Simulation summary

rhombohedral InVF2 (R-3m, no. 166)
functional: r²SCAN+U+rVV10
daylight through a 10 nm film: 60 %

orthorhombic Bi (Cmcm, no. 63)
functional: r²SCAN+rVV10
daylight through a 10 nm film: 22 %

tetragonal SrAg2Sb2 (P4/nmm, no. 129)
functional: r²SCAN+rVV10
daylight through a 10 nm film: 40 %

monoclinic Ag2AuTe2 (C2/m, no. 12)
functional: r²SCAN+rVV10
daylight through a 10 nm film: 38 %

CaHg2 (P6/mmm)
functional: r2SCAN
daylight through a 10 nm film: 45 %

Te (Pnnm)
functional: r²SCAN+rVV10
daylight through a 10 nm film: 19 %

hexagonal Sc4GaSiN2 (P-6m2, no. 187)
functional: r2SCAN
daylight through a 10 nm film: 31 %

rhombohedral Mg2SnN (R-3m, no. 166)
functional: r2SCAN
daylight through a 10 nm film: 36 %